Q: What does r2SCAN give for the (10-14) surface of Hf4N3 [R-3m]?
A: The surface energy is 2.26 J/m².

Q: What does r2SCAN+rVV10 give for the (101) face of tetragonal In2 S1 Sb1 [P4/mmm] (remark: perhaps lowered by a distortion)?
A: The surface energy is 0.47 J/m².

Task: estimate the r2SCAN result for the (114) face of tetragonal Co1 Ga4 Ge2 Lu2 [I4/mmm] (ISPIN = 1).
Answer: surface energy 1.18 J/m²

Q: What does r2SCAN give for the (211) face of tetragonal Ag2 Ba1 Mg9 [I4₁/amd]?
A: The surface energy is 0.83 J/m².

Q: What does r2SCAN+rVV10 give for the (010) face of triclinic Al8 In3 Mo1 Sb12 [P1]?
A: The surface energy is 0.77 J/m².

Q: What does r2SCAN give for the (10-11) surface of HfNi6Si4 [R-3m]?
A: The surface energy is 1.88 J/m².

Task: estimate the r2SCAN result for the (11-1) face of triclinic Mn1 Na1 Nd3 O12 Ti3 [P1].
Answer: surface energy 1.30 J/m²

Task: estimate the r2SCAN result for the (110) face of orthorhombic Ga4 Hf2 Ti3 [Cmcm].
Answer: surface energy 1.79 J/m²

Task: estimate the r2SCAN+rVV10 result for the (103) face of tetragonal In2 S2 Te1 [I4₁md].
Answer: surface energy 0.61 J/m²

Task: estimate the r2SCAN+rVV10 result for the (011) face of triclinic Ag2 Cd1 S1 Se3 Sn1 [P1].
Answer: surface energy 0.46 J/m²

Task: estimate the r2SCAN result for the (111) face of orthorhombic Fe4 Tc1 [Fmmm].
Answer: surface energy 2.62 J/m²

Q: What does r2SCAN give for the (201) face of monoclinic Fe1 In3 Rh6 [P2₁/m]?
A: The surface energy is 1.75 J/m².

Q: What does r2SCAN give for the (110) face of monoclinic Mo1 O32 Y15 [Cm]?
A: The surface energy is 0.71 J/m².

Task: estimate the r2SCAN result for the (01-12) surface of ZrTi2Ni9 [R-3m] (no spin).
Answer: surface energy 2.48 J/m²

Q: What does r2SCAN give for the (11-20) face of hexagonal Co1 Ga1 Zr1 [P-62m]?
A: The surface energy is 2.09 J/m².

Task: estimate the r2SCAN+U+rVV10 result for the (001) face of triclinic Ag3 O12 V4 [P1].
Answer: surface energy 0.52 J/m²